tetragonal Zr4Mg5 (space group #139) was studied in hybrid DFT (HSE06) (remark: without LO-TO splitting), where its highest phonon wavenumber at q = 0 (without LO–TO splitting) equals 243 1/cm.